DFT results

With r²SCAN+rVV10//rev-vdW-DF2, we obtain for MoNF5* dissociation to MoF5* and N* on β-Mo2N(001) (Mo/N termination) (remark: the same calculation in rev-vdW-DF2 missed its lab check; may include the slab's own magnetism) an activation energy from the adsorbed reactant of 0.83 eV. With RPBE//rev-vdW-DF2, we obtain for the reaction CH3* → CH2* + H* on Al-terminated θ-CuAl2(001) an activation energy from the adsorbed reactant of 1.64 eV.